DFT results

Au5Ag2In6Sb2 in P1, Sn substituting for In (site 4 of 6), 1 in 12
functional: r2SCAN meta-GGA
density of electronic states g(E) within roughly 0.4 eV on either side of the Fermi level: 0.307 states/eV per atom

Sc6O3N2 in C2/m
functional: DFT (PBEsol)
density of electronic states g(E) within roughly 0.4 eV on either side of the Fermi level: 0.350 states/eV per atom
VRH shear modulus G: 113.8 GPa
E_VRH: 278.6 GPa
Γ-point frequency of the computational cell's topmost phonon branch: 544.9 1/cm
ΔH_mix relative to Sc6N5 (C2/m) and Sc6O5 (C2/m): -66.54 meV per atom
ν_VRH: 0.224

Al3N2As in P6_3mc
functional: HSE03
density of electronic states g(E) within roughly 0.4 eV on either side of the Fermi level: 0.079 states/eV per atom

Ti2V2C3N in R-3m
functional: AM05
density of electronic states g(E) within roughly 0.4 eV on either side of the Fermi level: 0.446 states/eV per atom

NpOI in P4/nmm, tellurium on the iodine site, on 1 of 8 sublattice sites
functional: TM
remark: doubtful
density of electronic states g(E) within roughly 0.4 eV on either side of the Fermi level: 0.887 states/eV per atom
spin polarisation of the electronic states near the Fermi level: 66.39 %
net spin magnetisation per cell: 23.12 μB
max. atomic spin moment ms: 3.784 μB

Pd2CuAl in Pmmm
functional: DFT (PBEsol)
remark: doubtful: it relaxed to a cell whose proportions differ from the given one's by over 8%
density of electronic states g(E) within roughly 0.4 eV on either side of the Fermi level: 0.280 states/eV per atom
VRH shear modulus G: 52.53 GPa
E_VRH: 143.7 GPa
ν_VRH: 0.367
aggregate compressional wave velocity VP: 5.167 km s⁻¹
aggregate shear-wave velocity VS: 2.365 km s⁻¹

YLu3Si4 in Cm
functional: r2SCAN meta-GGA
density of electronic states g(E) within roughly 0.4 eV on either side of the Fermi level: 0.442 states/eV per atom
VRH shear modulus G: 73.16 GPa
E_VRH: 176.2 GPa
ΔH_mix relative to YSi (Cmcm) and LuSi (Cmcm): 7.663 meV per atom
ν_VRH: 0.204
aggregate compressional wave velocity VP: 5.151 km s⁻¹

Ga4AlN2P3 in R3m, lead on the gallium site (site 3 of 4), on 1 of 12 sublattice sites
functional: DFT-LDA
density of electronic states g(E) within roughly 0.4 eV on either side of the Fermi level: 0.175 states/eV per atom

PtNb2Te6 in C2/m, molybdenum on the niobium site, on 1 of 10 sublattice sites
functional: r2SCAN+rVV10
density of electronic states g(E) within roughly 0.4 eV on either side of the Fermi level: 0.263 states/eV per atom

Ta3MoS7Se in R3m
functional: OFR2
density of electronic states g(E) within roughly 0.4 eV on either side of the Fermi level: 0.521 states/eV per atom

GdPd2Ga3 in P6/mmm
functional: r2SCAN meta-GGA
density of electronic states g(E) within roughly 0.4 eV on either side of the Fermi level: 0.370 states/eV per atom
spin polarisation of the electronic states near the Fermi level: -7.00 %
VRH shear modulus G: 58.53 GPa
E_VRH: 151.3 GPa
stiffness matrix element C11: 188.2 GPa
stiffness matrix element C12: 76.57 GPa

LaScFe2O6 in R3, neutral scandium antisite on the iron site (site 1 of 2), 40 atoms/cell
functional: DFT (PBEsol)
density of electronic states g(E) within roughly 0.4 eV on either side of the Fermi level: 0.448 states/eV per atom
spin polarisation of the electronic states near the Fermi level: -89.77 %
net spin magnetisation per cell: 19 μB
max. atomic spin moment ms: 3.358 μB